Simulation summary

Q: What does evGW0@r2SCAN give for As4In2MgSn (space group #121) ((001)-plane biaxial strain: +1%)?
A: The calculated direct band gap is 0.818 eV.